Simulation summary

Compound & System & Theory & Remark & Result \\
\hline
surface reaction CHC_ads → C2_ads + H_ads on Mo(110) with 14.3 × 10¹⁴ cm⁻² of preadsorbed O & supercell area of 1.12 nm² & r2SCAN+rVV10//rev-vdW-DF2 & not checked against measurements; the surface itself rearranges; the layer rearranges into a higher form than its reference, and a lower one may exist; an adsorbed atom has sunk below the surface; the search may have missed a lower arrangement of the layer & ΔE_rxn (species adsorbed separately) 0.47 eV \\
TiSi2(131) surface step SiCl2F2(ad) → SiClF2(ad) + Cl(ad) (Strukturbericht C54, Si/Ti-terminated, cell edges a < b < c) & - & optB88-vdW//rev-vdW-DF2 & not checked against measurements & ΔE_rxn (species adsorbed separately) -2.21 eV \\
β-Si3N4(0001) with 6.0 NH2 and 6.0 NH per nm² & reaction N-H* + N-SiH(NMe2)2* → (N)2SiH(NMe2)* + HNMe2 (later ligand exchange; following N-H* + SiH(NMe2)3 → N-SiH(NMe2)2* + HNMe2; the grafted Si is bonded to one NH of the surface), 1.50 nm² cell & rev-vdW-DF2//r2SCAN+rVV10 & not checked against measurements & reaction energy to separated products at the most favourable site found 0.91 eV \\
the reaction HI* → H* + I* on Al-terminated γ-TiAl(110) & - & r2SCAN+rVV10//rev-vdW-DF2 & not checked against measurements; the slab's lower magnetic state isn't used & ΔE_rxn (species adsorbed separately) -1.87 eV \\
surface reaction RuO3(OH)* + H* ⟶ RuO3* + H2O* on the Ru(0001) slab & - & r2SCAN+rVV10//rev-vdW-DF2 & this method puts whole depositions too far uphill & ΔE_rxn (species adsorbed separately) 0.25 eV \\
Cu (111), bare & reaction Zr(NMe2)4 → Zr(NMe2)3* + NMe2* (Zr(NMe2)4 = tetrakis(dimethylamido)zirconium) at a full inhibitor layer of acetylacetone (enol) (bound by Hacac → C5H7O2* + ½ H2; 2.7 per nm²), surface cell area 1.48 nm² & optB88-vdW//r2SCAN+rVV10 & not checked against measurements; a product has no bond to the surface, and might desorb; includes a rearrangement of the surface; the inhibitors move aside, over an unknown barrier & ΔE_r for forming the adsorbed products from the non-interacting reactants -1.71 eV \\
reaction Ni(CH3N(CH3)CHCH(CH3)O)(dmap)* → Ni(dmap)* + CH3N(CH3)CHCH(CH3)O* on Ni/Si-terminated NiSi(111) & dmap: 1-dimethylamino-2-propoxide & r2SCAN+rVV10//rev-vdW-DF2 & this method puts whole depositions too far uphill & ΔE_rxn (species adsorbed separately) -2.04 eV \\
CH3CH2CH3* → CH3CH2CH2* + H* on the Al-terminated Al3Ti(110) surface & - & rev-vdW-DF2 & not checked against measurements & ΔE_rxn (species adsorbed separately) 0.53 eV \\